Within r2SCAN meta-GGA, Ga2FeMn in P4/mmm is found to have a largest atom-resolved magnetic moment of 3.35 Bohr magnetons, a saturation magnetization of 0.00 T, an abs((N_↑ − N_↓)/(N_↑ + N_↓)) at EF of 0.00 % and an energy gain of the FM state over the most stable alternative spin configuration of -87 meV per magnetic atom.

Sr4HfO6 in R-3c was studied in the study of doping limits (r²SCAN, against HSE06's band edges), where its upper limit of the Fermi level under n-type doping, measured down from the CBM equals 0.82 eV and its Fermi-level limit for hole doping, measured upward from the top of the valence band equals 1.39 eV.